| Compound | Case | Method | Remark | log₁₀ of the forward reaction rate (s⁻¹) including zero-point energy at 125 °C | log₁₀ of the forward reaction rate (s⁻¹) including zero-point energy at 400 °C | log10(k_reverse [s⁻¹]) at 125 °C, incl. ZPE | log10(k_reverse [s⁻¹]) at 400 °C, incl. ZPE |
|---|---|---|---|---|---|---|---|
| SiO2 on Si0.75Ge0.25(001) strained to Si | Si dangling bond (backed by two Si and one Ge, a centre of the Pb family) near the interface, 0.9 Å into the Si0.75Ge0.25 from interface 1, total charge 0, reaction: Si-H + HCl → Si-Cl + H2 | HSE06 + transition-state theory with a kT/h prefactor | one path at one site in one model; not checked against measurements | 1.7 | 6.5 | -8.6 | 0.4 |
| O₂Si-back-bonded Si dangling bond near the SiO₂/Si(110) interface | 1.4 Å into the amorphous SiO2 from interface 1, total charge 0, reaction: Si-H → bare Si + H on a nearby anion | RPBE + transition-state theory with a kT/h prefactor | one path at one site in one model; the same calculation in HSE06 missed its lab check | -25.7 | -9.7 | 4.2 | 8.0 |
| Si dangling bond backed by two C and one N near the nitrided SiO₂/4H-SiC(112̄0) interface | 0.6 Å into the 4H-SiC from interface 1, total charge 0, reaction: Si• + H2O → Si-OH + H | HSE06 + transition-state theory with a kT/h prefactor | one path at one site in one model; an end point may not be fully relaxed; more than one step, with one saddle converged; not checked against measurements | 3.5 | 7.6 | 1.6 | 6.4 |
| a Si dangling bond (backed by two Si and one O) near the interface of HfO2/SiO2 on Si(001) | 0.5 Å into the Si from interface 4, the lower (001) face of Si against SiO2, total charge 0, reaction: Si-H → bare Si + H in a nearby bond | HSE06 + transition-state theory with a kT/h prefactor | one path at one site in one model; the bonds that change differ from those named; this method missed its lab check | -22.4 | -7.8 | 1.6 | 6.4 |